DFT results

Within rev-vdW-DF2//r2SCAN+rVV10, the reaction O-SiH(NMe2)2* + H2O → O-Si(NMe2)2(OH)* + H2 (co-reactant's ligand exchange; following O-H* + SiH(NMe2)3 → O-SiH(NMe2)2* + HNMe2; the grafted Si is bonded to one O of the surface) on α-cristobalite SiO2(101) with a single-silanol density of 4.9 nm⁻² (slab area 1.63 nm² per cell) (remark: not checked against measurements) is found to have an E(pre-reaction complex) − E(surface) − E(gas-phase reactant) of -0.64 eV, a reaction energy with reactants and products at infinite separation of -1.00 eV, a final-state energy with the by-product desorbed, referenced to the isolated reactants (best site found) of -1.16 eV and an energy of the adsorbed products relative to the separated reactants, prior to desorption of -0.53 eV.

A surface Ge atom (bonded to 3 Ge, and to N of the adsorbate; 0.6 Å below the adsorbate-free surface's top heavy atom; one of 2 alike) beside intact adsorbed SiH(NMe2)3 on bare Ge(100), with buckled dimers (p(2×2)) (coverage 0.78 per nm²) was studied in r2SCAN+rVV10, where its lower end of the Ge–Ge bond-length range equals 2.44 Å, its longest Ge-Ge bond distance equals 2.56 Å and its Ge–N bond length to the adsorbate equals 2.19 Å.

Si2H6 adsorbed on Si-terminated IrSi(011) (axes b < a < c) precovered with 4.4 PF3 per nm² (cell cross-section 1.57 nm^2) was studied in rev-vdW-DF2 (remark: this method missed its lab check on clean surfaces), where its adsorption energy, with more negative values meaning stronger binding equals -0.33 eV.

Within HSE06 on r2SCAN geometries, an O atom (bonded to 1 Ga and 2 Zn; 3.60 Å from the defect) at interstitial H (charge +1; as a hydroxyl; nearest metals Zn at 2.4 Å, Zn at 2.5 Å, Ga at 2.6 Å, Zn at 2.7 Å and Ga at 3.4 Å) in non-crystalline Ga-Zn oxide of metal composition Ga:Zn = 1:2 (remark: such values missed their lab check; a learned potential made the glass; includes a lasting rearrangement of the glass) is found to have a ¹⁷O C_Q of 4.03 MHz.

An O atom (bonded to 3 In at 2.07 to 2.15 Å) in amorphous In-Ga-Zn oxide (In:Ga:Zn = 3:2:1) (defect-free, quenched sample 3) was studied in r2SCAN (remark: such values missed their lab check; a learned potential made the glass), where its ¹⁷O C_Q equals 4.19 MHz and its EFG asymmetry parameter η equals 0.37.

The reaction H2O(g) → OH* + H* (dissociative adsorption) at the two atoms of one dimer (bare Si and bare Si) on otherwise H-covered 3C-SiC(001)-2×1 (periodic surface cell, 1.52 nm²) was studied in transition-state theory on r2SCAN+rVV10 (remark: this method missed its lab check on barriers), where its log10(k/s⁻¹) from the adsorbed state at 1100 °C equals 12.3, its log10(k/s⁻¹) from the adsorbed state at 1350 °C equals 12.5 and its log10(k/s⁻¹) from the adsorbed state at 1600 °C equals 12.6.

Within HSE06 + transition-state theory with a kT/h prefactor, C_3≡C• near the diamond(111) interface with SiO2 (0.7 Å into the diamond from interface 1, total charge 0, reaction: C• + H2O → C-OH + H) (remark: one path at one site in one model; not checked against measurements) is found to have a log10 of the ZPE-corrected forward rate constant in s⁻¹ at 125 °C of -25.7, a log10 of the ZPE-corrected forward rate constant in s⁻¹ at 400 °C of -9.7, a log10(k_reverse [s⁻¹]) at 125 °C, incl. ZPE of 2.3 and a log10(k_reverse [s⁻¹]) at 400 °C, incl. ZPE of 6.9.

Within r2SCAN+rVV10//rev-vdW-DF2, SiHI2 adsorbed on Si-terminated NbSi2(10-12) precovered with 16.3 F per nm² (1.53 nm² cell) (remark: the same calculation in rev-vdW-DF2 missed its lab check on clean surfaces; the surface itself rearranges; the layer rearranges into a lower form than its reference; the layer has a lower arrangement that the search missed; may include a further rebuilding of the surface) is found to have a formation energy (gas-phase references: HI, SiH4, H2) of -2.51 eV.

The Si-Zn pair (Si_Al–Zn_Al) in wurtzite aluminum nitride (defect charge of 0) was studied in r2SCAN, where its Bader charge of one N atom 1.1 Å from the defect center equals -2.27 e, its N Bader charge (mean of 2 atoms, 2.4 Å from defect centre) equals -2.40 e, its Bader charge of one N atom 2.5 Å from the defect center equals -2.25 e, its Bader charge of one N atom 2.6 Å from the defect center equals -2.26 e, its Bader charge of one Al atom 2.6 Å from the defect center equals 2.41 e and its Bader charge of one Al atom 2.7 Å from the defect center equals 2.41 e.

Within PBEsol on r2SCAN geometries, a Li substitutional (Li_Ta) in tantalum (Ta) in No. 229 (remark: not checked against measurements) is found to have an E_sol(Li) vs. bulk Li of 1.69 eV.

Within RPBE-D3//r2SCAN+rVV10, Si2H6 adsorption on fluorinated bixbyite In2O3(111), bridging F coverage 3.4 nm⁻² (coverage 0.56 per nm², reacted: split into 2 × SiH3 (on O), 1 Si-Si bond opened) (remark: not checked against measurements; electrons probably enter the slab's conduction band, so it's sensitive to the cell and method; other products may be lower) is found to have an E_ads for reactive adsorption from the gas phase (negative if exothermic) of -2.29 eV.

wet-etch hydrolysis of the Si-O bond of Si(C6H5)(OH)2-OSiH3 by water with H3PO4 as helper (cluster stand-in for a low-k film or silane monolayer) (associative attack at 1 molar etchant, with 3 more water molecules included explicitly) was studied in PBE0-D3(BJ)/SMD//B3LYP-D4 (remark: this method missed its lab check), where its Gibbs free energy of the reactant complex relative to the separated reactants at 25 °C equals 13.0 kJ/mol, its relative Gibbs energy of TS1 (Si-O formation, 25 °C, separated reactants taken as zero) equals 75.0 kJ/mol, its ΔG of the first intermediate (adduct) vs. separated reactants at 25 °C equals 63.2 kJ/mol, its G(INT2, adduct) − G(separated reactants) at 25 °C equals 79.1 kJ/mol and its product-complex free energy at 25 °C, referenced to the free reactants equals 27.5 kJ/mol.